crystal  system  functional  remark  result
3C-SiC (F-43m) containing 1.5×10²¹ cm⁻³ of substitutional Zn_Si (3.12% of the Si sublattice)  periodic array of neutral dopants, at the undoped r2SCAN lattice, no spin-orbit coupling  DFT (r2SCAN)  not checked against measurements; its carriers are neither clearly free nor bound; the valence band edge is ill-defined  energy shift on doping of the lowest component of the split valence band maximum in the minority-spin channel -0.262 eV; host VBM character of the lowest VBM-derived minority-spin level 57 %; energy of the second-lowest minority-spin VBM-derived level relative to the undoped VBM 0.596 eV; spectral weight of the 2nd-lowest sublevel of the split VB edge for minority spin 40 %
MgZnO₂ in space group Pmc2₁ doped to 2.6×10²¹ cm⁻³ with Mo on the Mg sublattice (12.5% of sites)  ordered alloy, periodic array of neutral dopants, at the undoped r2SCAN lattice, site symmetry 1, no spin-orbit coupling  TASK on r2SCAN geometries  not checked against measurements; the host is distorted throughout the cell; another form is close in energy, and other methods may prefer it  ΔE_VBM (doped − undoped, lowest sublevel, maj. spin) -0.455 eV; weight of the valence band maximum (VBM) state in its lowest split level, majority spin 19 %; shift of the second-lowest majority-spin VBM-derived level upon doping 0.040 eV; spectral weight of the second-lowest VBM-derived level (majority spin) 53 %
hexagonal SiC (4H, P6₃mc) containing 7.6×10²⁰ Te atoms/cm³ in place of 1.56% of the C atoms  periodic array of neutral dopants, site beside 4 Si (hexagonal), at the undoped r2SCAN lattice, site symmetry m, no spin-orbit coupling  LAK on r2SCAN geometries  not checked against measurements; another form is close in energy, and other methods may prefer it; the valence band edge is ill-defined  shift of the lowest VBM sublevel (doped − undoped) -0.232 eV; spectral weight of the lowest sublevel of the split valence band edge 25 %; doping-induced shift of the second-lowest VBM-derived level 0.067 eV; spectral weight of the second-lowest sublevel of the split valence band edge 43 %; change on doping of the energy of the third-lowest level split off the valence band edge 0.322 eV; weight of the third-lowest level split from the VBM 22 %
4H polytype of SiC (P6₃mc) with thallium substituted for 2.78% of its silicon atoms (1.3×10²¹ dopants per cm³)  periodic array of neutral dopants, site beside 4 C (hexagonal), at the undoped r2SCAN lattice, site symmetry 3m, no spin-orbit coupling  TASK on r2SCAN geometries  not checked against measurements; another form is close in energy, and other methods may prefer it; its carriers are neither clearly free nor bound; the valence band edge is ill-defined  ΔE_VBM (doped − undoped, lowest sublevel, maj. spin) -0.270 eV; weight of the valence band maximum (VBM) state in its lowest split level, majority spin 45 %; shift of the second-lowest majority-spin VBM-derived level upon doping 0.238 eV; spectral weight of the second-lowest VBM-derived level (majority spin) 50 %
heavily zinc-doped 3C-SiC (F-43m) with 1.56% silicon-site substitution (7.6×10²⁰ cm⁻³)  periodic array of neutral dopants, at the undoped r2SCAN lattice, no spin-orbit coupling  DFT (r2SCAN)  not checked against measurements; the valence band edge is ill-defined  ΔE_VBM (doped − undoped, lowest sublevel, maj. spin) -0.221 eV; weight of the valence band maximum (VBM) state in its lowest split level, majority spin 34 %; shift of the second-lowest majority-spin VBM-derived level upon doping 0.137 eV; spectral weight of the second-lowest VBM-derived level (majority spin) 64 %
3C-SiC (F-43m) containing 1.5×10²¹ cm⁻³ of substitutional Mg_Si (3.12% of the Si sublattice)  periodic array of neutral dopants, at the undoped r2SCAN lattice, no spin-orbit coupling  TASK on r2SCAN geometries  not checked against measurements; its carriers are neither clearly free nor bound; the valence band edge is ill-defined  energy shift on doping of the lowest component of the split valence band maximum in the minority-spin channel -0.236 eV; host VBM character of the lowest VBM-derived minority-spin level 58 %; energy of the second-lowest minority-spin VBM-derived level relative to the undoped VBM 0.578 eV; spectral weight of the 2nd-lowest sublevel of the split VB edge for minority spin 40 %
heavily cadmium-doped 3C-SiC (F-43m) with 1.56% silicon-site substitution (7.6×10²⁰ cm⁻³)  periodic array of neutral dopants, at the undoped r2SCAN lattice, no spin-orbit coupling  TASK on r2SCAN geometries  not checked against measurements; the valence band edge is ill-defined  ΔE_VBM (doped − undoped, lowest sublevel, maj. spin) -0.165 eV; weight of the valence band maximum (VBM) state in its lowest split level, majority spin 62 %; shift of the second-lowest majority-spin VBM-derived level upon doping 0.274 eV; spectral weight of the second-lowest VBM-derived level (majority spin) 34 %
antimony-doped 2H-MoTe₂ (P63/mmc) at a doping concentration of 1.6×10²¹ cm⁻³ (6.25% of Te sites)  bulk layered crystal, periodic array of neutral dopants, at the undoped r2SCAN+rVV10 lattice, no spin-orbit coupling  LAK on r2SCAN+rVV10 geometries  not checked against measurements; its carriers are neither clearly free nor bound; the valence band edge is ill-defined  shift of the lowest VBM sublevel (doped − undoped) -0.328 eV; spectral weight of the lowest sublevel of the split valence band edge 26 %; doping-induced shift of the second-lowest VBM-derived level 0.327 eV; spectral weight of the second-lowest sublevel of the split valence band edge 68 %
GaAs (F-43m) with Ca on 1.56% of the Ga sites (3.4×10²⁰ cm⁻³)  periodic array of neutral dopants, at the undoped r2SCAN lattice, no spin-orbit coupling  LAK on r2SCAN geometries  not checked against measurements  shift of the lowest VBM sublevel (doped − undoped) -0.323 eV; spectral weight of the lowest sublevel of the split valence band edge 9 %; doping-induced shift of the second-lowest VBM-derived level 0.048 eV; spectral weight of the second-lowest sublevel of the split valence band edge 89 %
MgZnO2 (Pmc21) with Sb on 12.5% of the Mg sites (2.6×10²¹ cm⁻³)  ordered alloy, periodic array of neutral dopants, at the undoped r2SCAN lattice, site symmetry m, no spin-orbit coupling  HSE06 on r2SCAN geometries  not checked against measurements; the host is distorted throughout the cell; another form is close in energy, and other methods may prefer it  energy shift on doping of the lowest component of the split valence band maximum in the minority-spin channel -0.228 eV; host VBM character of the lowest VBM-derived minority-spin level 18 %; energy of the second-lowest minority-spin VBM-derived level relative to the undoped VBM 0.036 eV; spectral weight of the 2nd-lowest sublevel of the split VB edge for minority spin 60 %
GaP (F-43m) with Si on 6.25% of the P sites (1.5×10²¹ cm⁻³)  periodic array of neutral dopants, at the undoped r2SCAN lattice, no spin-orbit coupling  HSE06 on r2SCAN geometries  not checked against measurements  shift of the lowest VBM sublevel (doped − undoped) -0.807 eV; spectral weight of the lowest sublevel of the split valence band edge 10 %; doping-induced shift of the second-lowest VBM-derived level 0.283 eV; spectral weight of the second-lowest sublevel of the split valence band edge 89 %
hexagonal GaN (P63mc) in which Hf substitutes for 1.39% of the Ga (dopant concentration 6.1×10²⁰ cm⁻³)  periodic array of neutral dopants, at the undoped r2SCAN lattice, no spin-orbit coupling  DFT (r2SCAN)  not checked against measurements  shift of the lowest VBM sublevel (doped − undoped) -0.376 eV; spectral weight of the lowest sublevel of the split valence band edge 8 %; doping-induced shift of the second-lowest VBM-derived level -0.018 eV; spectral weight of the second-lowest sublevel of the split valence band edge 89 %
diamond (Fd-3m) with Sn on 1.56% of the C sites (2.8×10²¹ cm⁻³)  periodic array of neutral dopants, at the undoped r2SCAN lattice, no spin-orbit coupling  TASK on r2SCAN geometries  not checked against measurements  shift of the lowest VBM sublevel (doped − undoped) -1.223 eV; spectral weight of the lowest sublevel of the split valence band edge 27 %; doping-induced shift of the second-lowest VBM-derived level 0.524 eV; spectral weight of the second-lowest sublevel of the split valence band edge 69 %
cubic SrTiO₃ (Pm-3m) doped with F on 4.17% of the O sites (2.1×10²¹ cm⁻³)  periodic array of neutral dopants, at the undoped r2SCAN lattice, no spin-orbit coupling  TASK on r2SCAN geometries  not checked against measurements; forms that distort the whole host were lower  shift of the lowest VBM sublevel (doped − undoped) -0.477 eV; spectral weight of the lowest sublevel of the split valence band edge 14 %; doping-induced shift of the second-lowest VBM-derived level -0.348 eV; spectral weight of the second-lowest sublevel of the split valence band edge 8 %; change on doping of the energy of the third-lowest level split off the valence band edge -0.071 eV; weight of the third-lowest level split from the VBM 40 %
4H polytype of SiC (P6₃mc) with zinc substituted for 2.78% of its carbon atoms (1.3×10²¹ dopants per cm³)  periodic array of neutral dopants, site beside 4 Si (hexagonal), at the undoped r2SCAN lattice, site symmetry 3m, no spin-orbit coupling  LAK on r2SCAN geometries  not checked against measurements; another form is close in energy, and other methods may prefer it  ΔE_VBM (doped − undoped, lowest sublevel, maj. spin) -0.174 eV; weight of the valence band maximum (VBM) state in its lowest split level, majority spin 78 %; shift of the second-lowest majority-spin VBM-derived level upon doping 1.657 eV; spectral weight of the second-lowest VBM-derived level (majority spin) 15 %
3C-SiC (F-43m) containing 3.0×10²¹ cm⁻³ of substitutional O_Si (6.25% of the Si sublattice)  periodic array of neutral dopants, at the undoped r2SCAN lattice, site symmetry mm2, no spin-orbit coupling  TASK on r2SCAN geometries  not checked against measurements  ΔE_VBM (doped − undoped, lowest sublevel, maj. spin) -0.280 eV; weight of the valence band maximum (VBM) state in its lowest split level, majority spin 29 %; shift of the second-lowest majority-spin VBM-derived level upon doping 0.004 eV; spectral weight of the second-lowest VBM-derived level (majority spin) 30 %; energy shift on doping of the third-lowest valence-band-edge state, majority spin 0.079 eV; majority-spin weight of the third-lowest level split from the VBM 15 %